[r2SCAN] ordered SrI₀.₅Br₁.₅ (P4̄m2) (remark: doubtful): average electron effective mass = 0.41 mₑ
[PBEsol] lutetium scandium niobium oxide LuScNb₂O₈ (Cm), lattice fixed to that of LuAlNb₂O₈ (remark: without LO-TO splitting): highest-frequency Γ mode without LO–TO splitting = 920 cm⁻¹